Calculated properties

CrB-type SrSi by r²SCAN => computed VBM–CBM gap 0.00 eV
alpha-Zr2O(PO4)2 (C2/m) by HSE06 => computed VBM–CBM gap 6.04 eV
Zr₄In₂N (#141) by r²SCAN => computed VBM–CBM gap 0.00 eV
Hg₃CdSe₄ (#31) by HSE06 => computed VBM–CBM gap 0.29 eV
CdV₂O₆ (#62) by HSE06 => computed VBM–CBM gap 3.79 eV
Gd8Lu7RhO24 (P-1) by HSE06 => computed VBM–CBM gap 3.97 eV
Ga₇Al(BF₄)₈ (#121) by HSE06 => computed VBM–CBM gap 5.21 eV
NaCu15Mo8O32 (C2) by r²SCANh => computed VBM–CBM gap 2.17 eV